DFT results

RuFCl3 → RuCl3 + F (gas phase) by ωB97M-V//ωB97X-D3(BJ) (remark: not checked against measurements; a ground state's spin is unsure) -> dissociation energy at 0 K 3.23 eV
the gas-phase dissociation MeNH2 → NHMe + H, parent molecule: methylamine by ωB97M-V//ωB97X-D3(BJ) (remark: not checked against measurements) -> dissociation energy at 0 K 4.19 eV
gas-phase dissociation HfCpH → HfH + Cp by r²SCAN-D4//ωB97X-D3(BJ) (remark: not checked against measurements; a ground state's spin is unsure; a structure keeps a stray imaginary mode) -> dissociation energy at 0 K 4.55 eV
reaction SeOCl(g) → SeCl(g) + O(g) by B2GP-PLYP-D3(BJ)//ωB97X-D3(BJ) (remark: not checked against measurements) -> dissociation energy at 0 K 3.88 eV
reaction CClI(g) → CCl(g) + I(g) by PBE0-D3(BJ)//ωB97X-D3(BJ) (remark: not checked against measurements) -> dissociation energy at 0 K 2.01 eV
gas-phase dissociation HfCpMe2 → HfCpMe + CH3 by B2GP-PLYP-D3(BJ)//ωB97X-D3(BJ) (remark: not checked against measurements) -> dissociation energy at 0 K 3.13 eV
gas-phase dissociation BH3(SMe2) → BH2(SMe2) + H by PBE0-D3(BJ)//ωB97X-D3(BJ) (remark: not checked against measurements) -> dissociation energy at 0 K 3.84 eV
TiF$_2$(OH) → TiF$_2$ + OH (gas phase) by r²SCAN-D4//ωB97X-D3(BJ) (remark: not checked against measurements) -> dissociation energy at 0 K 5.19 eV